Computed values

Q: What does GGA-PBEsol give for trigonal Y3Ti5CdSi6 (space group P31m)?
A: The ρ is 4.257 g/cm^3, the mean NN distance is 2.601 Å, the cell parameter a is 7.139 Å, the lattice parameter c is 6.955 Å, the average distance from Ti to its 7 nearest neighbors is 2.720 Å and the average distance from Cd to its 7 nearest neighbors is 2.805 Å.

Task: estimate the GGA-PBEsol result for HfZrN2 (space group P2/m).
Answer: ρ 10.68 g/cm^3, mean NN distance 2.244 Å, cell parameter a 5.550 Å, b-axis lattice constant 3.198 Å, lattice parameter c 7.821 Å and conventional unit cell angle β 90.13 degrees

Q: What does GGA-PBE give for rhombohedral AlIn3O6 (space group R3)?
A: The ρ is 6.485 g/cm^3, the mean NN distance is 2.017 Å, the cell parameter a is 5.392 Å, the lattice parameter c is 14.26 Å, the average distance from In to its 6 nearest neighbors is 2.219 Å and the average distance from Al to its 6 nearest neighbors is 1.969 Å.

Task: estimate the GGA-PBEsol result for orthorhombic Ni6InSnBiSb (space group Pmm2).
Answer: ρ 9.818 g/cm^3, mean NN distance 2.489 Å, cell parameter a 4.186 Å, b-axis lattice constant 5.120 Å, lattice parameter c 7.232 Å and average distance from In to its 8 nearest neighbors 2.684 Å

Q: What does GGA-PBE give for orthorhombic MgScB4 (space group Immm)?
A: The ρ is 3.153 g/cm^3, the mean NN distance is 2.017 Å, the cell parameter a is 3.117 Å, the b-axis lattice constant is 5.341 Å, the lattice parameter c is 7.118 Å and the average distance from Mg to its 12 nearest neighbors is 2.533 Å.

Q: What does GGA-PBE give for MgZnS2 (space group Pmc21)?
A: The ρ is 2.953 g/cm^3, the mean NN distance is 2.385 Å, the average distance from Zn to its 4 nearest neighbors is 2.371 Å and the average distance from Mg to its 4 nearest neighbors is 2.455 Å.

Q: What does rVV10 give for Ge4STeSe2 (space group Pm)?
A: The ρ is 4.917 g/cm^3, the mean NN distance is 2.587 Å, the cell parameter a is 4.572 Å, the b-axis lattice constant is 3.973 Å, the lattice parameter c is 11.31 Å and the conventional unit cell angle β is 90.77 degrees.

Q: What does GGA-PBEsol give for PtPdGe (space group P-62m)?
A: The ρ is 13.75 g/cm^3, the mean NN distance is 2.505 Å, the cell parameter a is 6.594 Å, the lattice parameter c is 3.600 Å and the average distance from Ge to its 9 nearest neighbors is 2.597 Å.

Task: estimate the GGA-PBE result for monoclinic SnGeSi4O12 (space group C2).
Answer: ρ 3.221 g/cm^3, mean NN distance 1.657 Å, cell parameter a 14.41 Å, b-axis lattice constant 4.975 Å, lattice parameter c 9.119 Å and conventional unit cell angle β 128.6 degrees

Task: estimate the GGA-PBEsol result for monoclinic Cu4Bi3SbS8 (space group Pm).
Answer: ρ 6.263 g/cm^3, mean NN distance 2.342 Å, cell parameter a 6.120 Å, b-axis lattice constant 3.848 Å, lattice parameter c 14.18 Å and conventional unit cell angle β 90.13 degrees

Q: What does GGA-PBE give for cubic Ga4SbAs3 (space group P-43m)?
A: The ρ is 5.136 g/cm^3, the mean NN distance is 2.529 Å, the cell parameter a is 5.870 Å, the average distance from As to its 4 nearest neighbors is 2.515 Å and the average distance from Sb to its 4 nearest neighbors is 2.625 Å.

Q: What does GGA-PBE give for cubic Si4Sn3Ge (space group Pm-3m)?
A: The ρ is 5.211 g/cm^3, the mean NN distance is 2.783 Å, the cell parameter a is 5.566 Å, the average distance from Sn to its 6 nearest neighbors is 2.783 Å and the average distance from Ge to its 6 nearest neighbors is 2.783 Å.

Task: estimate the GGA-PBE result for monoclinic GaAlAs2 (space group Cm).
Answer: ρ 4.303 g/cm^3, mean NN distance 2.486 Å, cell parameter a 13.49 Å, b-axis lattice constant 4.070 Å, lattice parameter c 7.041 Å and conventional unit cell angle β 100.1 degrees

Q: What does r²SCAN give for monoclinic TaNbV2O10 (space group Pm)?
A: The ρ is 4.175 g/cm^3, the mean NN distance is 1.779 Å, the cell parameter a is 5.126 Å, the b-axis lattice constant is 3.406 Å, the lattice parameter c is 12.20 Å and the conventional unit cell angle β is 90.05 degrees.

Task: estimate the GGA-PBE result for CuBiO3 (space group R-3c).
Answer: ρ 7.778 g/cm^3, mean NN distance 1.965 Å, cell parameter a 5.580 Å, lattice parameter c 15.22 Å and average distance from Cu to its 3 nearest neighbors 1.896 Å

Q: What does GGA-PBE give for monoclinic Si3GeO8 (space group C2)?
A: The ρ is 2.566 g/cm^3, the mean NN distance is 1.639 Å, the cell parameter a is 7.206 Å, the b-axis lattice constant is 7.203 Å, the conventional unit cell angle β is 90.29 degrees and the average distance from Si to its 4 nearest neighbors is 1.628 Å.